Within r2SCAN meta-GGA, a Mn$_\text{Si}$ center in 4H-silicon carbide (on the quasi-cubic site of Si, net spin 3 μB at charge 0 and 4 μB at charge -1) (remark: the carrier changes its orbital on the way; from an extrapolated curve; such barriers missed their lab check, and real ones can be far lower) is found to have a classical capture barrier from the configuration-coordinate curves (electron capture at charge 0) of 0.45 eV and a classical capture barrier from the configuration-coordinate curves (hole capture at charge -1) of 0.98 eV.
Within DD-r2SCAN, a Re$_\text{Hf}$ center in baddeleyite-type hafnium oxide (net spin 1 μB at charge -2 and 0 μB at charge -3, in a metastable form at charge -2) (remark: one charge is never the lowest (negative U); such barriers missed their lab check, and real ones can be far lower) is found to have a classical capture barrier from the configuration-coordinate curves (electron capture at charge -2) of 0.03 eV and a Marcus capture barrier (electron capture at charge -2) of 0.02 eV.
Within DD-r2SCAN, a Sc$_\text{Si}$ center in β-silicon nitride (net spin 1 μB at charge 0 and 0 μB at charge -1) (remark: from an extrapolated curve; such barriers missed their lab check, and real ones can be far lower) is found to have a classical capture barrier from the configuration-coordinate curves (hole capture at charge -1) of 0.06 eV.
Within r2SCAN meta-GGA, a B$_\text{Si}$ center in α-quartz silica (P3$_{2}$21, #154) (net spin 2 μB at charge +1 and 1 μB at charge 0, in a metastable form at charge +1) (remark: the same atoms are lower as another defect; one charge would lose its carrier to a band; one vibration describes it poorly; such barriers missed their lab check, and real ones can be far lower) is found to have a classical capture barrier from the configuration-coordinate curves (hole capture at charge 0) of 0.26 eV.
A Ti$_\text{i}$ center in diamond cubic silicon (Fd$\bar{3}$m, #227) (net spin 3 μB at charge +1 and 2 μB at charge 0) was studied in r2SCAN meta-GGA (remark: this level is far from its measurements; from an extrapolated curve; such barriers missed their lab check, and real ones can be far lower), where its classical capture barrier from the configuration-coordinate curves (electron capture at charge +1) equals 0.02 eV.
A S$_\text{O}$ center in IGZO (P2/m, #10) (with its cations ordered, on the O site with 3 In + 1 Zn neighbours at a mean 2.12 Å, net spin 0 μB at charge +4 and 1 μB at charge +3) was studied in DD-r2SCAN (remark: it has rearranged away from the named sites; one charge is never the lowest (negative U); an unsure charge correction; from an extrapolated curve; such barriers missed their lab check, and real ones can be far lower), where its classical capture barrier from the configuration-coordinate curves (electron capture at charge +4) equals 0.08 eV, its Marcus capture barrier (electron capture at charge +4) equals 0.10 eV and its Marcus capture barrier (hole capture at charge +3) equals 0.00 eV.
A N$_\text{Ga}$ center in α-gallium nitride (net spin 0 μB at charge 0 and 1 μB at charge -1, in a metastable form at charge 0) was studied in HISS (remark: from an extrapolated curve; such barriers missed their lab check, and real ones can be far lower), where its classical capture barrier from the configuration-coordinate curves (hole capture at charge -1) equals 0.51 eV.